Simulation summary

1. orthorhombic Au1 Pt1 (Cmmm, no. 65), 3/3 superlattice: GGA-PBEsol electronic density of states near the Fermi level (within about 0.4 eV) 0.726 states/eV per atom
2. cubic Ba2 O6 Sn1 Ta1 (Fm-3m, no. 225), 1/1 superlattice: GGA-PBE electronic density of states near the Fermi level (within about 0.4 eV) 0.174 states/eV per atom
3. tetragonal As2 Cr1 Nb1 W2 (P4mm, no. 99): r²SCAN electronic density of states near the Fermi level (within about 0.4 eV) 0.513 states/eV per atom
4. Ga3AlN2P2 (Cm): LDA electronic density of states near the Fermi level (within about 0.4 eV) 0.062 states/eV per atom
5. tetragonal Co1 Pt1 Si2 (P4mm, no. 99): r²SCAN (remark: doubtful) electronic density of states near the Fermi level (within about 0.4 eV) 0.450 states/eV per atom
6. trigonal S2 Se1 Sn1 Te1 Ti1 (P3m1, no. 156), 1/1 superlattice: r2SCAN+rVV10 electronic density of states near the Fermi level (within about 0.4 eV) 0.160 states/eV per atom
7. hexagonal Ag3 Au3 Li2 (P-6m2, no. 187), 1/1 superlattice: r²SCAN electronic density of states near the Fermi level (within about 0.4 eV) 0.255 states/eV per atom
8. trigonal Ag1 Cu2 Sn1 (P3m1, no. 156): PBE+D3(BJ)+SOC electronic density of states near the Fermi level (within about 0.4 eV) 0.319 states/eV per atom
9. orthorhombic Mo6 Nb1 W1 (Pmmm, no. 47), 1/1 superlattice: PBE+SOC electronic density of states near the Fermi level (within about 0.4 eV) 0.541 states/eV per atom
10. TaP2 (I4/mmm): GGA-PBE electronic density of states near the Fermi level (within about 0.4 eV) 0.389 states/eV per atom
11. orthorhombic Pd1 Pt1 Sr1 (Imma, no. 74), 1/1 superlattice: r²SCAN electronic density of states near the Fermi level (within about 0.4 eV) 0.462 states/eV per atom
12. A15 Ta3Sn: SCAN (remark: doubtful) electronic density of states near the Fermi level (within about 0.4 eV) 0.866 states/eV per atom
13. monoclinic C1 Hf1 N1 Ti1 (Pm, no. 6), 2/2 superlattice: LDA electronic density of states near the Fermi level (within about 0.4 eV) 0.325 states/eV per atom
14. orthorhombic Ba1 Li4 Na1 Si2 (Pmm2, no. 25), 1/1 superlattice: GGA-PBE (remark: doubtful) electronic density of states near the Fermi level (within about 0.4 eV) 0.425 states/eV per atom
15. orthorhombic O4 V1 W1 (Pnc2, no. 30): r²SCAN electronic density of states near the Fermi level (within about 0.4 eV) 0.366 states/eV per atom, spin polarization near EF 74.82 %, max. atomic spin moment ms 2.088 μ_B
16. PdNiGe2 (Pmc21): GGA-PBEsol electronic density of states near the Fermi level (within about 0.4 eV) 0.286 states/eV per atom
17. monoclinic Ge1 Ni1 Pd1 Si1 (Pm, no. 6), 1/1 superlattice: LDA electronic density of states near the Fermi level (within about 0.4 eV) 0.323 states/eV per atom
18. LuAuSn (P63mc): rev-vdW-DF2 electronic density of states near the Fermi level (within about 0.4 eV) 0.176 states/eV per atom
19. AlInGa2N2As2 (Pm), 1 + 1 superlattice: GGA-PBE electronic density of states near the Fermi level (within about 0.4 eV) 0.124 states/eV per atom
20. orthorhombic ordered TaSi0.75Ge0.25 (Pmmm, no. 47): GGA-PBE electronic density of states near the Fermi level (within about 0.4 eV) 0.430 states/eV per atom
21. orthorhombic N1 Ta1 Ti1 (Cmmm, no. 65): WC electronic density of states near the Fermi level (within about 0.4 eV) 0.560 states/eV per atom
22. tetragonal Ag1 Al1 Cu1 (I4mm, no. 107): AM05 electronic density of states near the Fermi level (within about 0.4 eV) 0.238 states/eV per atom
23. orthorhombic Mo1 Nb1 Ni6 (Pmm2, no. 25), 1/1 superlattice: GGA-PBE electronic density of states near the Fermi level (within about 0.4 eV) 0.767 states/eV per atom
24. hexagonal Ag1 Mg1 Y1 (P63/mmc, no. 194): vdW-DF-cx electronic density of states near the Fermi level (within about 0.4 eV) 0.798 states/eV per atom